Simulation summary

We ran DFT-HSE06 on the (110) facet of beta-NaBH4 in P42/nmc, No. 137 (9.0 Å film) and found that its calculated bandgap is 7.26 eV.
We ran DFT-HSE06 on the (110) surface of CaMg2Y3 in P4/mmm (7.9 Å film) and found that its calculated bandgap is 0.00 eV.
We ran evGW@r2SCAN on K5RbBr6 in Cm, No. 8 and found that its calculated bandgap is 7.51 eV.
We ran HISS on the (110) surface of NbIr8 in I4/mmm (17.4 Å film) and found that its calculated bandgap is 0.00 eV.
When BaSr2Y3Ag3In3 in Imm2, No. 44 is calculated with HSE12, the calculated bandgap is 0.00 eV.
When La3Zn2Al in P4/mmm, No. 123 is calculated with optB88-vdW, the calculated bandgap is 0.00 eV.
When the (110) facet of Mg3TiNi4 in P4/mmm, No. 123 (6.3 Å film) is calculated with DFT-r2SCAN, the calculated bandgap is 0.00 eV.
When a (110) slab of La3RhAu (about 12 Å thick (on the ordered crystal's own axes)) is calculated with DFT-HSE06, the calculated bandgap is 0.00 eV.
We ran DFT-HSE06 on the (100) facet of CoPt8 in I4/mmm, No. 139 (16.5 Å film) and found that its calculated bandgap is 0.00 eV.
We ran DFT-PBEsol on the (110) facet of AuSbTe in C2/c, No. 15 (4.2 Å film) and found that its calculated bandgap is 0.76 eV.
When Ti3FeRh2 in P4/mmm, No. 123 is calculated with DFT-HSE06, the calculated bandgap is 0.00 eV.
When the (010) facet of Ba2SiO4 in P21/m, No. 11 (8.5 Å film) is calculated with HSE12s, the calculated bandgap is 4.84 eV.
When the (110) facet of Ti2NbSn in Ama2, No. 40 (6.4 Å film) is calculated with DFT-HSE06, the calculated bandgap is 0.00 eV.
We ran DFT-HSE06 on PdPtGe in P3m1, No. 156 and found that its calculated bandgap is 0.00 eV.
We ran DFT-PBEsol on the (10-10) surface of Sc2Ni3Si in P63/mmc (4.3 Å film) and found that its calculated bandgap is 0.00 eV.
When Po2Bi2Se in C2/m, No. 12 is calculated with B3PW91, the calculated bandgap is 0.25 eV.